Calculated properties

formula & space group & system & theory & remark & result \\
\hline
WFeIr2 & P4/mmm & - & GGA-PBEsol & - & cell volume per atom 13 A^3/atom \\
KNaNb2Se6 & Cmm2 & - & WC & - & theoretical band-gap energy 0.0 eV \\
PbHf₃O & Cmcm, orthorhombic & - & SevenNet-0 (machine-learned potential) & - & G_Hill 40.67 GPa; VRH-averaged elastic modulus E 111.0 GPa; Poisson's ratio from the Hill-averaged bulk and shear moduli 0.365; speed of sound (longitudinal, polycrystalline) 3.727 km s⁻¹; shear sound speed (polycrystalline) 1.719 km s⁻¹; Debye characteristic temperature from elastic data 218.8 K \\
In₂Ru₂Mg₃ & R3̄m, rhombohedral & - & HSE & - & cell volume per atom 18 A^3/atom \\
Cr₂WV₂ & R3̄m, rhombohedral & - & PET-OMat-S (machine-learned potential) & - & G_Hill 71.23 GPa; VRH-averaged elastic modulus E 193.1 GPa; elastic tensor component C11 312.9 GPa; elastic tensor component C12 166.2 GPa; elastic tensor component C13 185.8 GPa; elastic tensor component C33 296.4 GPa \\
WSTe & F4̄3m, cubic & - & r²SCAN & - & electronic density of states near the Fermi level (within about 0.4 eV) 0.641 states/eV per atom \\
O3-CoO₂ & - & - & HSE06+D3(BJ) & - & magnetic moment 0.3 μ_B/atom \\
ZrCe₂O₆ & P3̄m1, trigonal & - & r2SCAN+rVV10 & doubtful & average electron effective mass 4.34 m₀ \\
TiHf₂SiO₈ & P2/m, monoclinic & at 6 GPa & optB88-vdW & - & harmonic average of the effective mass of holes over crystal directions 1.835 m₀ \\
LTO NiLa₂O₄ & - & - & N12 & - & magnetic moment 0.1 μ_B/atom \\
CO₂ & Pbcn, orthorhombic & -1.5% biaxial strain parallel to (100) & PET-MAD-S 1.6+D3(BJ) (machine-learned potential) & - & lowest zone-center optical phonon frequency (negative if imaginary) -26.47 cm⁻¹ \\
ordered Hf₁.₅Ti₀.₅CrSi₂ & Amm2, orthorhombic & ε_[100] = +2%, uniaxial & r2SCAN+SOC & - & theoretical band-gap energy 0.0 eV \\